Calculations on the etch step (*O)3Si(CH3) + HF(g) → (*O)3SiF + CH4(g) (HF replacing CH3) on single-silanol-terminated (101) surface of α-cristobalite SiO₂ with a hydroxyl density of 4.9 nm⁻² (simulation cell of 1.63 nm²) with rev-vdW-DF2//r2SCAN+rVV10 (remark: r2SCAN+rVV10 missed its lab check on barriers) yield an activation barrier (from the adsorbed state) of 2.06 eV, a transition-state energy (relative to the separated reactants) of 1.49 eV and a reverse barrier (from the adsorbed products) of 2.83 eV.

With PBEsol, we obtain for wurtzite GaN with Sc on 8.33% of the cation sites ((0001) film at -1% biaxial strain, one quasi-random Ga44Sc4N48 cell, uniform polarization reversal through the layered hexagonal structure) (remark: not checked against measurements) a switching barrier of 541.6 meV per formula unit and an energy of the reversed state relative to the start, with the dopants left in place of -0.1 meV per formula unit.

With rev-vdW-DF2, we obtain for cyclo[CH₂CHCHCHCHCHCHCH]* → cyclo[CCHCH₂CHCHCHCHCH]* + H* on Al-terminated θ-CuAl₂(001) (remark: not checked against measurements) a reaction energy (each species adsorbed separately) of 0.45 eV.

With rev-vdW-DF2, we obtain for substitutional F on one Si site 0.5 Å below the Si-terminated (112) surface of tetragonal WSi₂ (F shifts off the site during geometry optimization) (remark: this method missed its lab check on pure metals; a whole plane shifted sideways, so it may depend on the slab's size; metastable, as the impurity lies lower away from the site) a substitution energy (F taken from gaseous HF minus ½ H2, Si returned to solid Si) of -0.07 eV and a segregation energy (from the like site 4.4 Å deep, negative if this site is favored) of -3.40 eV.

With HSE06, we obtain for h-BN (monolayer, free-standing), defect: Pt_N (remark: depends on the cell's size; a hybrid suits the metal reservoir poorly; not checked against measurements) a formation energy when neutral (from fcc Pt and N2 gas) of 6.23 eV.

With optB88-vdW//rev-vdW-DF2, we obtain for MoOCl₄_ad on the Si-terminated (112) facet of tetragonal MoSi₂ in the presence of 16.9 preadsorbed silicon atoms per nm² (in-plane cell area 1.24 nm²) (remark: the same calculation in rev-vdW-DF2 missed its lab check on clean surfaces; the surface itself rearranges; the layer rearranges into a lower form than its reference; it may split as it lands; the layer has a lower arrangement that the search missed) a change in adsorption energy from the clean surface (positive if weaker) of 0.07 eV.

Calculations on the reaction HCOOH* → COOH* + H* on Mo(110) precovered with 5.3 Cl per nm² (1.12 nm² cell) with harmonic transition-state theory on r2SCAN+rVV10//rev-vdW-DF2 (remark: the same calculation in rev-vdW-DF2 missed its lab check on clean surfaces' barriers; the barrier may be too high, as the path starts above the reactants' lowest state; the layer rearranges into a higher form than its reference, and a lower one may exist; any barrier to entering the layer is left out) yield a log10 of the reaction probability per collision from the gas (300 °C, if the layer doesn't block it) of 0.0.

With transition-state theory on r2SCAN+rVV10, we obtain for the reaction O-H* + HfCp(OMe)3 → O-Hf(C5H5)(OMe)2* + MeOH (HfCp(OMe)3 = (cyclopentadienyl)trimethoxohafnium) on amorphous TiO₂ surface bearing 4.1 OH groups per nm² (1.46 nm² periodic slab, gas held at 10 Pa) (remark: this method missed its lab check on sticking probabilities; one patch of a glass that a learned potential made; with estimated vibrations) a Arrhenius activation energy of the reaction from the adsorbed state (250 °C) of 0.29 eV, a log10 of the prefactor of the reaction from the adsorbed state in s⁻¹ (250 °C) of 12.7, a log10 of the rate constant of the reaction from the adsorbed state in s⁻¹ (250 °C) of 9.9, a log10 of the reverse rate constant in s⁻¹ (250 °C) of 8.1 and a log10 of the reaction probability per collision (250 °C) of 0.0.

With HSE06 + a hydrogenic model with r2SCAN's band mass, we obtain for C at an interstitial site (Cᵢ) in hexagonal InN (remark: an unsure finite-size correction; a lower state may be missing; this method missed its lab check) a transition level above valence band (+4/+3) of 0.59 eV, a transition level below conduction band (+4/+3) of 0.09 eV, a transition level above valence band (+3/+2) of 0.63 eV, a transition level below conduction band (+3/+2) of 0.05 eV, a transition level above valence band (+2/+1) of 0.66 eV and a transition level below conduction band (+2/+1) of 0.02 eV.

With RPBE//r2SCAN+rVV10, we obtain for the reaction SiH4(g) → SiH3* + H* (dissociative adsorption; SiH3 goes to the Ge atom and H to the Sn atom) at the two atoms of one dimer (bare Ge and bare Sn) on otherwise H-covered Ge(001)-2×1 (2.56 nm² cell) (remark: not checked against measurements) an adsorption energy before reaction (negative if bound) of 0.08 eV and a reaction energy (from the separated reactants to the product) of -0.60 eV.

With PBE0-D3(BJ)//ωB97X-D3(BJ), we obtain for the gas-phase ion-pair formation e⁻ + HNEt2 → NEt2⁺ (rearranged) + H⁻ + e⁻ (parent molecule: diethylamine) (remark: not checked against measurements) a thermochemical threshold energy at 0 K of 8.37 eV.

Calculations on the reaction Zn(C2H5)2(g) + H* → ZnC2H5* + C2H6(g) (exchange with a surface group; the molecule's C atom bonds to the surface group's H atom, and the rest of the molecule stays on the surface) at a surface P atom on H-terminated InP(001)-(2×2) (1 H atom per dimer, A_cell = 1.39 nm²) with transition-state theory on RPBE//r2SCAN+rVV10 (remark: not checked against measurements) yield a log10 of the rate of crossing the barrier in s⁻¹ (from the gas at 1 Torr, per free site, 400 °C) of -8.1, a log10 of the rate of crossing the barrier in s⁻¹ (from the gas at 1 Torr, per free site, 550 °C) of -6.4 and a log10 of the rate of crossing the barrier in s⁻¹ (from the gas at 1 Torr, per free site, 700 °C) of -5.2.